r2SCAN+rVV10 predicts that intermetallic SrSc₃Mg₂ (space group P6̄m2) has a highest magnetic moment on any atom of 0.40 Bohr magnetons, a magnetisation μ0M of 0.00 T, an absolute spin polarisation at the Fermi level of 0.00 % and an energy of the lowest non-ferromagnetic order relative to the ferromagnetic state of -18.7 meV per magnetic atom. HSE06 gives Gd₁₂CuIn₃O₂₄ (gadolinium copper indium oxide) (space group R3̄) a theoretical Eg (with SOC) of 2.83 eV. band alignment (HSE06, as a correction to r2SCAN+rVV10) gives the (101) face of LiAgAl₂Se₄ (lithium silver aluminum selenide) (space group I4̄) (against: water) (remark: from the mean of two faces 0.5 eV apart) a lesser of the H₂ and O₂ evolution margins in neutral water at the lowest-energy facet with the HSE06 hybrid functional of 0.67 eV. r2SCAN gives Nb₄WSi₃ (niobium tungsten silicide) (space group I4/mcm) a mean atomic volume of 16 Å3/atom.